Q: What does one-shot HSE06 on r²SCAN+rVV10 orbitals and geometries give for a vacuum-separated Hf0.5Zr0.5O2 (001) slab containing 6 cation planes and constructed from the non-centrosymmetric orthorhombic structure (space group Pca2_1) (polar axis c, Hf and Zr in alternate planes, 1×2 cell, with 2 × (OH⁻ added on the positive face and H⁺ added on the negative face), doped with 1 Si for Hf per 53 Å² cell, dopants in the outermost cation layer at the polarization's positive face) (remark: the same calculation in r2SCAN+rVV10 missed its lab check; the doped film is only metastable with the dopants in the middle)?
A: The segregation energy from the film's middle (negative if favorable) is -1.095 eV per Si.